{"compound": "MgAlGaSe₂Te₂", "space_group": "C2, monoclinic", "method": "mTASK", "electron effective mass m* [m0]": 0.52}
{"compound": "Ru₄RhAl₅(110) slab", "space_group": "P4/mmm, tetragonal", "system": "8.4 Å thin film", "method": "PBEsol", "electronic density of states near the Fermi level (within about 0.2 eV) [states/eV per atom]": 0.790}
{"compound": "Hf₂MoPtSi₂(010) slab", "space_group": "Pmn2₁, orthorhombic", "system": "13.4 Å thin film", "method": "r2SCAN", "electronic density of states near the Fermi level (within about 0.2 eV) [states/eV per atom]": 0.533}
{"compound": "Li₄TeO₅", "space_group": "P1̄, triclinic", "system": "N on the O site (site 5 of 5), sublattice concentration 1/20", "method": "r2SCAN+rVV10", "calculated maximum gap around the Fermi energy [eV]": 1.624, "calculated energy gap between occupied and unoccupied states [eV]": 1.624}